DFT results

According to vdW-DF-cx, TiSi3Se4S4 (P-4, tetragonal) has a volume of 23.8 Å³/atom.

At the r2SCAN+rVV10 level, In2Se2S (Cc, monoclinic) shows a net moment of 0.00 μB/atom.